DFT results

TiWTa<sub>2</sub> (C2/m, No. 12), C2/m chemical order, 44% hetero-pairs by SCAN -> near-Fermi-level density of states (DOS, window half-width ≈ 0.4 eV) 1.206 states/eV per atom
Sb<sub>4</sub>TeSe (P-3m1, No. 164) by SevenNet-0 (machine-learned potential) -> enthalpy of formation -0.11 eV atom⁻¹